{"compound": "Mo (110), bare", "system": "reaction Mo(CO)6 → Mo(CO)5* + CO* at a full inhibitor layer of (dimethylamino)trimethylsilane (bound by SiMe3(NMe2) → SiC5H14N* + ½ H2; 2.0 per nm²), 1.54 nm² surface unit cell, gas-phase pressure of 10 Pa", "method": "transition-state theory on r2SCAN+rVV10", "remark": "not checked against measurements; from a constrained structure, not a true saddle; its electronic state is in doubt; the inhibitors move aside, over an unknown barrier; the rate leaves out the wait in a deeper state, so may be far too fast; the top may be a constrained point on the way into the layer; with estimated vibrations", "log10 of the net rate per site in s⁻¹, ignoring competing reactions (150 °C)": -5.5, "log10 of the net rate per site in s⁻¹, ignoring competing reactions (250 °C)": -5.1, "log10 of the net rate per site in s⁻¹, ignoring competing reactions (350 °C)": -4.7}